First-principles data

- free-standing (01-11) film of 6 cation layers cut from hexagonal (P-3m1) La2O3, indexed on a 3.9 × 3.9 × 6.1 Å cell, 2×1 cell, with 3 H2O taken up on each face per 55 Å² cell: LDA on r2SCAN+rVV10 geometries (remark: not checked against measurements; sensitive to the arrangement of H) abs(E_vac(top face) − E_vac(bottom face)) 0.00 eV
- the aqueous reaction H2O + Ga(OH)2(NHGa(OH)2(H2O))(H2O) → Ga(OH)2(NH2)(H2O) + Ga(OH)3(H2O), undissociated molecules at 1 mol/L in pure water, no explicit solvent: ωB97M-V/SMD//B3LYP-D4 (remark: checked against only a few measurements) Gibbs free energy of reaction at 25 °C -13.1 kJ mol⁻¹, electronic reaction energy ΔE 18.6 kJ mol⁻¹
- gaseous AlHI2, name: hydridodiiodoaluminium: PBE0-D3(BJ)//ωB97X-D3(BJ) ionisation energy (vertical) 9.42 eV, adiabatic ionization energy (AIE) 9.23 eV
- Pd2SrAs2 (space group I4/mmm), r2SCAN structure: DFT (PBEsol) ρλ along the a axis at constant λ 18.1 ×10⁻¹⁶ Ω m², product of bulk resistivity and electron mean free path for current along c, with constant mean free path 10.7 ×10⁻¹⁶ Ω m², ratio λ/⟨σ⟩ of mean free path to direction-averaged conductivity (constant λ) 14.7 ×10⁻¹⁶ Ω m²
- Al-doped ZnO (P63mc, 6.25% of Zn sites substituted, 2.6×10²¹ cm⁻³), periodic array of neutral dopants, at the undoped r2SCAN lattice, no spin-orbit coupling: r2SCAN meta-GGA (remark: not checked against measurements) band velocity at EF normalised to the undoped value after correction for band folding by the dopant array 0.99, Bloch spectral weight of the unfolded band at the Fermi level EF 96 %, proportion of the band's wavefunction weight on Al sites at E = EF 1.6 %, contribution of the replaced host atom to the band at the Fermi surface before doping 2.6 %
- added ruthenium atom in sp²-hybridized amorphous BN, charge +2, Fermi level at mid-gap, mean over cells' lowest sites: HSE06 on r2SCAN geometries (remark: not checked against measurements; the glass is a bond-switching model; the glass settled further in some cells) incorporation energy relative to an isolated Ru atom -2.25 eV
- CH2N(ads) → HCN(ads) + H(ads) on TiSi(210) (Si termination, b < c < a setting): r2SCAN+rVV10//rev-vdW-DF2 (remark: not checked against measurements) ΔE of reaction with adsorbates at infinite separation 0.51 eV
- germanium-doped tetragonal-phase Hf0.5Zr0.5O2 (P42/nmc), doping level 6.25% of cation sites, clamped to the polar phase's (001) plane at +2% biaxial strain, in its own lowest orientation, one quasi-random Hf15Zr15Ge2O64 cell: DFT (PBEsol) (remark: the same calculation in r2SCAN+rVV10 missed its lab check; the tetragonal cell is distorted, and is tetragonal only on average) average clamped static dielectric constant 21.9, out-of-plane static permittivity at fixed strain, fourfold axis in plane 24.9, lowest principal clamped static permittivity ε^S 17.9, intermediate principal clamped static permittivity ε^S 22.9, greatest principal value of the static relative permittivity tensor at zero strain change 25.1
- aqueous [Mn(HO2)2(H2O)4], octahedral, sextet, ligand bound by 2 O, protonated at O ×2; ligand, in any protonation state: peroxide: B3LYP-D4/C-PCM with no outer waters largest harmonic wavenumber 3836 cm^-1
- AlRu (space group Pm-3m), Pd on Ru's site at the top of the slip by [001] on (110): r2SCAN meta-GGA (remark: this method probably overstates the magnetism) local magnetic moment on Pd in the site adjacent to the fault plane 0.01 μ_B, magnetic moment of Pd far from the fault 0.00 μ_B
- gaseous Mo(PMe3)2, name: bis(trimethylphosphine)molybdenum: ωB97X-D3(BJ) Hirshfeld charge q(Mo) -0.33 e, Hirshfeld charge on each trimethylphosphine ligand 0.17 e, Hirshfeld spin density on Mo 3.63, Hirshfeld spin population on each trimethylphosphine ligand 0.18
- clean (110) surface of molybdenum, C atom (in CO; bonded to O, and to 3 Mo of the surface) of the adsorbed product of the step W(CO)6 → W(CO)5* + CO*, coverage 0.89 per nm²: r2SCAN+rVV10 (remark: the product may have lower forms) bonded C–O distance 1.27 Å, minimum C–Mo bond distance to the substrate 1.97 Å, longest C–Mo(surf) bond length 2.34 Å, z coordinate relative to the highest non-hydrogen atom of the slab without adsorbate 1.4 Å
- gaseous bis(tert-butylamino)silane (SiH2(NHtBu)2), Si atom (bonded to 2 H and 2 N), isolated molecule: RPBE ΔSCF on r2SCAN+rVV10 geometries Si 2p3/2 BE (vs. E_vac, one-point calibration to experiment) 106.17 eV, shift in Si 2p3/2 core ionisation energy relative to silicon attached to 4 H in SiH4 gas -0.93 eV
- α-Al2O3 (space group R-3c), interstitial Au, net spin 1 μB at charge +2 and 0 μB at charge +1: HSE06 hybrid DFT (remark: the same atoms are lower as another defect; it has rearranged away from the named sites) generalized coordinate change ΔQ, charge states +2/+1 6.10 amu^½ Å, maximum atomic displacement between charge states +2 and +1 0.41 Å
- amorphous In-Ga-Zn oxide (In:Ga:Zn = 2:2:1), O atom (bonded to 2 In and 2 Zn at 1.98 to 2.18 Å), defect-free, quenched sample 8: r2SCAN meta-GGA (remark: such values missed their lab check; a learned potential made the glass) ¹⁷O C_Q 3.11 MHz, electric-field-gradient (EFG) asymmetry η 0.18
- dissociation of adsorbed NiHCl into adsorbed NiCl and H on the Al/Ni-terminated NiAl(110) surface: harmonic transition-state theory on optB88-vdW//rev-vdW-DF2 (remark: the same calculation in rev-vdW-DF2 missed its lab check on barriers) decadic logarithm of the forward rate coefficient in s⁻¹ at 200 °C 10.4, decadic logarithm of the forward rate coefficient in s⁻¹ at 300 °C 10.9, decadic logarithm of the forward rate coefficient in s⁻¹ at 400 °C 11.3, log10 kb (s⁻¹ per site, unit coverages) at 300 °C 11.6
- gaseous RuS2⁺, doublet, rearranged, cation of: ruthenium disulfide: ωB97X-D3(BJ) closest Ru-S distance 2.254 Å, ∠S–Ru–S 50 deg
- wet-etch step in which aqueous HF breaks the Si-O bond of the arsenic-doped oxide model SiF3-OAs(OH)2, 3 further explicit waters, etchant at 1 mol/L, associative path: ωB97M-V/C-PCM//B3LYP-D4 (remark: this method missed its lab check; in ωB97M-V/SMD it lies below a neighboring minimum, so is no barrier from that side) ΔG‡ for H transfer via TS3 measured from the separated reactants at 25 °C 8.6 kJ mol⁻¹, Gibbs free energy change at 25 °C from the separated reactants to transition state 4 (H-transfer step) 15.3 kJ mol⁻¹
- process BCl2(NH2)(g) + e⁻ → BCl(NH2)(g) + Cl⁺(g) + 2e⁻: PBE0-D3(BJ)//ωB97X-D3(BJ) (remark: not checked against measurements) thermodynamic threshold energy at 0 K 18.07 eV
- clean (0001) surface of ruthenium, F atom (bonded to C, and to Ru of the surface; F-C 1.48 Å, F-surface Ru 2.24 Å) of intact adsorbed hexafluorobutadiene, coverage 0.99 per nm²: r2SCAN on r2SCAN+rVV10 geometries ground-state Bader charge of F -0.62 e, q_Bader(F) with the core hole (hole charge included) 0.00 e, gain in QTAIM electron population of the adsorbate due to the core hole (exaggerates the charge transfer) 0.61
- gaseous Ga2(C4H7O3)2(Me)4 in the saturated vapor over solid Ga2(C4H7O3)2(Me)4 (C4H7O3 has SMILES COC(=O)C(C)[O-]), molecular crystal, space group P21/c, 2 formula units per primitive cell: rev-vdW-DF2 (remark: this method missed its lab check on differences between like compounds; melting and decomposition are ignored; this method overstates metal-organics' vapor pressures, on average over tenfold; this functional's sublimation energies depend on the pseudopotentials) vapour-phase mole fraction at the temperature where the vapour pressure reaches 1 Torr 0.75
- gaseous Si2H3⁺, singlet, cation of: disilenyl radical: ωB97X-D3(BJ) Hirshfeld charge of the SiH group 0.54 e, Hirshfeld charge of the SiH2 group 0.46 e
- O interstitial in amorphous In-Ga-Zn-O (In:Ga:Zn = 2:1:1), at a site where it rests at charge 0 as a peroxide ion, with O bonded to In at 2.25 Å, In at 2.38 Å, In at 2.43 Å, and O bonded to In at 2.27 Å, Ga at 2.34 Å, In at 2.47 Å, Fermi level at the conduction band minimum, against ½O2: HISS (remark: a learned potential made the glass; not checked against measurements, and a related check on crystals missed; one site in one model; includes a lasting rearrangement of the glass) defect formation energy E^f[X^q] for q = -2 -1.63 eV
- Sc(CH3COCHCOCH3)3 in solid form, molecular crystal, space group Pbca, 8 formula units per primitive cell, hypothetical packing copied from the V analogue: r2SCAN+rVV10//rev-vdW-DF2 (remark: the same calculation in rev-vdW-DF2 missed its lab check on differences between like compounds; melting and decomposition are ignored; a very soft mode may overstate the entropy and pressure) vapour pressure at 25 °C expressed as log₁₀(p/Pa) -5.0, vapour pressure at 75 °C expressed as log₁₀(p/Pa) -1.4, vapour pressure at 125 °C expressed as log₁₀(p/Pa) 1.3, vapour pressure at 175 °C expressed as log₁₀(p/Pa) 3.4, temperature at which the vapour pressure of the solid reaches 1 Torr 417 K